Simulation summary

Task: estimate the DFT (r2SCAN) result for the palladium silver selenide PdAg2Se (space group Cmcm, #63) ((001) in-plane biaxial strain of -0.75%).
Answer: calculated band gap 0.00 eV

Task: estimate the HSE06+D3(BJ) result for C2H6Cl2SO (space group P2_1, #4) (4 GPa).
Answer: calculated band gap 3.72 eV